Computed values

film of BaO(100) on Ge(100) / r2SCAN+rVV10 with HSE06 band edges / VBO (BaO relative to Ge): -3.29 eV / CBO (BaO relative to Ge): -0.731 eV
Ti3InN(100)/SiC(110) (F-43m) interface / r2SCAN+rVV10 with HSE06 band edges (remark: this method failed a lab check: a barrier's change between two metals on one substrate) / Schottky barrier Φn: 0.575 eV / Schottky barrier Φp: 1.65 eV
TiO2(100) (P4_2/mnm) with a CaTe(100) overlayer / r2SCAN+rVV10 / work of separation per unit area: 0.807 J/m^2 / shortest distance across the interface: 2.28 Å / interfacial dipole energy: -0.797 eV
Na0.5K0.5TaO3/CaSn0.75Hf0.25O3 heterojunction grown on SrTiO3(001) / a dielectric-dependent hybrid + SOC / VBO (Na0.5K0.5TaO3 relative to CaSn0.75Hf0.25O3): 0.380 eV / calculated bandgap of Na0.5K0.5TaO3: 4.01 eV / calculated bandgap of CaSn0.75Hf0.25O3: 5.87 eV
interface between NiGe and Cd2SeTe(110) / r2SCAN with HSE06 band edges (remark: this method failed a lab check: a barrier's change between two contacts on one III–V crystal; this method failed a lab check: a barrier's change between two nitrides or other such compounds on Si or Ge) / Schottky barrier Φn: 0.00602 eV / Schottky barrier Φp: 1.09 eV
bilayer with Bi2Te3 on top of BiOBr / r2SCAN+rVV10 with HSE06 band edges / CBO (Bi2Te3 relative to BiOBr): -0.150 eV
Ba(110) bonded to Mo2C(101) / r2SCAN+rVV10 / interface spacing: 2.24 Å
YTaO4(001) with a LaRhO3(110) overlayer / r2SCAN+rVV10 / work of separation per unit area: 1.41 J/m^2 / shortest distance across the interface: 2.03 Å / interfacial dipole energy: -1.48 eV
film of BeS(110) on CaO(100), fit 2 / r2SCAN+rVV10 with HSE06 band edges / VBO (BeS relative to CaO): 1.49 eV / CBO (BeS relative to CaO): 0.259 eV
Cs(110)/AlP(110) interface / r2SCAN+rVV10 with HSE06 band edges (remark: this method failed a lab check: a barrier's change between two metals on one substrate) / Schottky barrier Φn: 0.350 eV / Schottky barrier Φp: 1.91 eV
film of BeTe(110) on NaCl(100), fit 2 / r2SCAN+rVV10 with HSE06 band edges / VBO (BeTe relative to NaCl): 2.14 eV / CBO (BeTe relative to NaCl): -2.16 eV
film of CaCN2(01-12) on La4O4Se3(110) / r2SCAN+rVV10 with HSE06 band edges / VBO (CaCN2 relative to La4O4Se3): -0.661 eV / CBO (CaCN2 relative to La4O4Se3): 1.96 eV
Fe2TiSi (Fm-3m, #225) / r2SCAN / bulk modulus B0: 251 GPa
film of CaMgC2O6(10-14) on BeS(100) / r2SCAN+rVV10 with HSE06 band edges / VBO (CaMgC2O6 relative to BeS): -3.03 eV / CBO (CaMgC2O6 relative to BeS): 0.0849 eV
BaBiO3(20-1) with an AgScO2(0001) overlayer / r2SCAN+rVV10 / work of separation per unit area: 1.83 J/m^2 / shortest distance across the interface: 2.04 Å / interfacial dipole energy: -0.180 eV
Sb2Te(0001) with a ScRh3(110) overlayer / r2SCAN+rVV10 / work of separation per unit area: 2.73 J/m^2 / shortest distance across the interface: 2.53 Å / work function difference (ScRh3 minus Sb2Te): 0.109 eV